With HSE06, we obtain for a manganese interstitial defect (Mn_{i}) in monoclinic diarsenic tritelluride (remark: this charge state isn't settled) a Mn–Te nearest-neighbour bond length for charge +2 of 2.85 Å and a Mn–As nearest-neighbour bond length for charge 0 of 2.51 Å.